crystal & symmetry & case & theory & remark & principal value of A(²⁵Mg) with the lowest magnitude [MHz] & ²⁵Mg HFC principal component Aii (middle in magnitude) [MHz] & ²⁵Mg principal hyperfine coupling constant of largest magnitude [MHz] \\
\hline
4H-silicon carbide & #186 & antisite carbon on the silicon sublattice neighboring a substitutional magnesium impurity at the silicon site, 4H polytype, charge 0, spin 1, on the hexagonal site of Si and the quasi-cubic site of Si, about C1 symmetry, nucleus: Mg with 4 C at 2.09 to 2.21 Å, part of the defect, 3.12 Å from the atom with the most spin & hybrid DFT (HSE06) & the ground state is unsure; the isotropic part lacks core polarization & 1.81 & 6.13 & 6.49 \\